DFT results

Within transition-state theory on r2SCAN+rVV10, the reaction Sn-O + CH3OH → Sn-OCH3 + H-O of one molecule with one Sn-O bond in SnO2 glass (at one 2.09 Å bond selected for low product energy, attacked Sn coordinated by 6 O, leaving O by 3 Sn, Sn–O–Sn angles of 106° and 124° to the breaking bond) (remark: not checked against measurements; a learned potential made the glass; other bonds change too; the search is unsure in glasses with a metal; a higher saddle may lie on the way; no tunnelling or back reaction) is found to have a base-10 logarithm of the per-bond reaction rate in s⁻¹ under equilibrium with the gas phase (p = 1 bar, T = 400 °C) of -9.7 and a base-10 logarithm of the per-bond reaction rate in s⁻¹ under equilibrium with the gas phase (p = 1 bar, T = 900 °C) of -4.1.
Within transition-state theory on r2SCAN+rVV10, the reaction Ge-Se + NH3 → Ge-NH2 + H-Se of one molecule with one Ge-Se bond in GeSe glass (one bond chosen as representative, 2.4 Å long, coordination 4 Se at the attacked Ge and 2 Ge at the leaving Se, angle at that Se 98°) (remark: not checked against measurements; a learned potential made the glass; other bonds change too; a higher saddle may lie on the way; no tunnelling or back reaction) is found to have a base-10 logarithm of the per-bond reaction rate in s⁻¹ under equilibrium with the gas phase (p = 1 bar, T = 400 °C) of -6.6 and a base-10 logarithm of the per-bond reaction rate in s⁻¹ under equilibrium with the gas phase (p = 1 bar, T = 900 °C) of -1.3.
Within transition-state theory on r2SCAN+rVV10, the reaction Si-H + NH3 → Si-NH2 + H2 of one molecule with one Si-H bond in amorphous hydrogenated silicon with 10 at.% hydrogen content (simulated as H12Si108) (attack on Si at one representative 1.5 Å bond, its nearest-neighbour distances being 1.50 Å to H and 2.30, 2.32 and 2.32 Å to Si, with the outgoing H attached to 1 Si) (remark: not checked against measurements; a learned potential made the glass; other bonds change too; some cells of the glass have a lower form; may be several orders of magnitude too high; the highest of 2 saddles; no tunnelling or back reaction) is found to have a base-10 logarithm of the per-bond reaction rate in s⁻¹ under equilibrium with the gas phase (p = 1 bar, T = 25 °C) of -12.6.
Within transition-state theory on r2SCAN+rVV10, the reaction Si-O + HCl → Si-Cl + H-O of one molecule with one Si-O bond in Hf2Si2O5N2 glass (at one 1.6 Å bond picked for a low transition state and for a low product, with the attacked Si bonded to 3 O and 1 N, and the leaving O to 1 Si and 1 Hf at an angle of 137° to the bond) (remark: not checked against measurements; a learned potential made the glass; may be several orders of magnitude too high; the search is unsure in glasses with a metal; the attacked bond doesn't fully break; a higher saddle may lie on the way; no tunnelling or back reaction) is found to have a base-10 logarithm of the per-bond reaction rate in s⁻¹ under equilibrium with the gas phase (p = 1 bar, T = 25 °C) of -4.1.